DFT results

crystal & symmetry & method & formation energy [eV/atom] & observed \\
\hline
tetragonal Y4ScMg3 & P4/mmm & r²SCAN & -0.05 & - \\
monoclinic Sn3Se3S & P21/m & r²SCAN & -0.43 & - \\
Ruddlesden-Popper Sr3Fe2O6 & - & r2SCAN+U & -2.55 & formation enthalpy = -684.6 kcal/mol (298 K) \\
orthorhombic Sc2Nb3Si3 & Cmcm & r²SCAN & -0.74 & - \\
ε-silver vanadium oxide & C2/m & r2SCAN+rVV10 & -2.15 & - \\
triclinic CaAg2(CO3)2 & P-1 & optB86b-vdW & -1.51 & - \\
orthorhombic Y3GaS6 & Cmc21 & r²SCAN & -2.02 & - \\
tetragonal MnGa2 & P4/mmm & r²SCAN & -0.16 & - \\